In3Ga3P5As in Pm, Ge substituting for Ga (site 1 of 3), 1 in 6 / DFT (PBEsol) / energy of substitution 1.20 eV
YScMn2CSi2 in Cm / PBEsol+DMFT / largest long-lived d-shell local moment in the paramagnetic state 0.862 μ_B / maximum equal-time d-shell moment 2.131 μ_B / quasiparticle mass enhancement 1.817
skutterudite NdRu4Sb12, Pd_Ru, 25% Pd / hybrid DFT (HSE06) / density of states within about 0.4 eV of the Fermi energy 0.109 states/eV per atom / spin polarization near the Fermi level 50.59 % / total spin moment per cell 3.998 μ_B / largest single-site spin moment (m_max) 3.855 μ_B
Fr4TiSe4 in I-42m, neutral Va_Ti, 36-atom cell, from the pure elements / DFT (r2SCAN) / ΔEf 8.13 eV
In2B2As3Sb in Cm, (010) surface, 9.3 Å film / HSEsol (remark: doubtful: this k-mesh is coarse for a metal) / electron affinity 4.20 eV
B20 NiSi in P213, Cr substituting for Si, 1 in 16 / DFT (r2SCAN) / density of states within about 0.4 eV of the Fermi energy 0.322 states/eV per atom / spin polarization near the Fermi level -0.88 % / total spin moment per cell 4.249 μ_B / largest single-site spin moment (m_max) 3.340 μ_B
SrCaMg4As2P2 in Cmmm / hybrid DFT (HSE06) / density 3.171 g/cm^3 / ⟨dNN⟩ 2.751 Å / length of lattice vector a 5.861 Å / lattice parameter b 13.21 Å / unit-cell parameter c 5.908 Å / average bond length from Sr to its 8 closest atoms 3.413 Å
cesium diuranate (Cs2U2O7) in C2/m, neutral Va_O (4-fold site), 33-atom cell / DFT (PBEsol) / theoretical largest energy gap near the Fermi level 1.662 eV / theoretical ε(lowest unoccupied) − ε(highest occupied) 0.000 eV
Co2AuSe4 in I41/amd, neutral Va_Co, 28-atom cell / DFT (r2SCAN) / average outward displacement of the defect's nearest neighbors 0.053 Å / maximum host-atom displacement 0.078 Å
B2 iron monoaluminide, Ti_Al, 1 in 16 / DFT (PBEsol) / length of lattice vector a 2.850 Å / average distance from the dopant site to its 8 nearest neighbors 2.492 Å / change in average atomic volume 0.520 %
Sc5Ga2N7 in C2/m / MACE-MPA-0 (machine-learned potential) / bulk modulus 194 GPa
magnesium telluride (MgTe) in P42/mnm, (1 0 0) surface plane, 11.6 Å film / hybrid DFT (HSE06) / theoretical E_gap 3.42 eV; vs experiment: bulk MgTe (phase not stated): band gap = 3.5 eV (approximate)
W4C3 in R-3m / hybrid DFT (HSE06) (remark: doubtful: it includes the strain energy of another functional's geometry) / heat of formation 0.22 eV atom⁻¹
cobalt (Co) in P6/mmm, (11-20) surface plane, 9.7 Å film / hybrid DFT (HSE06) / largest single-site spin moment (m_max) 2.138 μ_B
Sc4AgZn2Al(10-10) slab in R-3m, 5.5 Å film / DFT (PBEsol) / surface energy σ 1.51 J/m²
MgCe2Cu2 in P4/mbm, Ca_Mg, 1 in 6 / DFT (PBEsol) / length of lattice vector a 7.771 Å / unit-cell parameter c 3.585 Å / average distance from the dopant site to its 14 nearest neighbors 3.389 Å / change in average atomic volume 1.272 %
Rb4IrO4 in C2/m / hybrid DFT (HSE06) / length of lattice vector a 9.783 Å / lattice parameter b 6.540 Å / unit-cell parameter c 6.479 Å / density 5.035 g/cm^3 / ⟨dNN⟩ 2.318 Å / conventional unit cell angle β 107.9 deg
Ni6In2N(1 1 1) slab in Fm-3m, 13.0 Å film / hybrid DFT (HSE06) / WF 4.89 eV
SrCo2Ga2(1 0 0) slab in P4/nmm, 6.2 Å film / optB88-vdW / net spin moment 0.16 μB per atom
CaZrNb2O8 in I-4m2 / DFT (PBEsol) / cell volume per atom 13.7 Å³ per atom
Bi4Sb2SeTe8 in Cm, sheet, 2 layers / r²SCAN+D3(BJ) (remark: doubtful) / VBM depth below vacuum 5.28 eV
Bi4CN35 in P1 / MS-PBEl / largest single-site spin moment (m_max) 0.369 μ_B
InAlPSb in P3m1, neutral Sb-on-In antisite, 36-atom cell, from the pure elements / hybrid DFT (HSE06) (remark: doubtful: it includes the strain energy of another functional's geometry) / ΔEf 1.49 eV
vanadium monosulfide (VS) in Pnma, (0 1 0) surface plane, 6.3 Å film / HISS (remark: doubtful: this k-mesh is coarse for a metal) / WF 4.56 eV
VSb2Se4 in P-1, Mo_V (site 1 of 2), 1 in 4 / rVV10 / density of states within about 0.4 eV of the Fermi energy 0.530 states/eV per atom / spin polarization near the Fermi level 36.59 % / total spin moment per cell 10.69 μ_B / largest single-site spin moment (m_max) 2.457 μ_B
Sr2CaO3 in Fddd, Sc substituting for Ca, 1 in 4 / hybrid DFT (HSE06) (remark: doubtful: it includes the strain energy of another functional's geometry) / energy of substitution 0.61 eV
In3GaPAs3 in P1, Sb_As (next to 4 In), 1 in 12 / M06-2X / theoretical largest energy gap near the Fermi level 2.979 eV / theoretical ε(lowest unoccupied) − ε(highest occupied) 2.979 eV
PdAuSnSb in P3m1 / SevenNet-l3i5 (machine-learned potential) / bulk modulus 86 GPa
LaHfSbO6(11-20) slab in P312, 5.4 Å film / hybrid DFT (HSE06) / theoretical min. direct gap 4.243 eV
SrCaY4S8 in R3m, neutral S vacancy (next to 1 Ca, 1 Sr and 2 Y), 28-atom cell, from the pure elements / OFR2 (remark: doubtful: it includes the strain energy of another functional's geometry) / ΔEf 4.77 eV
Ti4Ni2P3 in Amm2 / rev-vdW-DF2 / density of states within about 0.4 eV of the Fermi energy 0.590 states/eV per atom
Sc2VAlO6 in R3 / r²SCAN0 / theoretical largest energy gap near the Fermi level 4.407 eV / theoretical ε(lowest unoccupied) − ε(highest occupied) 4.407 eV / largest single-site spin moment (m_max) 1.640 μ_B